DFT results

When ordered Zr0.75Ti0.25Rh (P4/mmm, #123) is calculated with DFT (r2SCAN), the density of states within about 0.2 eV of the Fermi level is 1.026 states/eV per atom.
We ran DFT (r2SCAN) on Ba2Bi (I4/mmm, #139) and found that its density of states within about 0.2 eV of the Fermi level is 0.446 states/eV per atom.
When a (11-20) slab of LaRu (P63/mmc, #194) (9.7 Å film) is calculated with DFT (LDA) (remark: doubtful), the density of states within about 0.2 eV of the Fermi level is 0.691 states/eV per atom.
When a (100) slab of Y2Au2Bi (P4/mbm, #127) (7.9 Å film) is calculated with DFT (r2SCAN), the density of states within about 0.2 eV of the Fermi level is 0.719 states/eV per atom.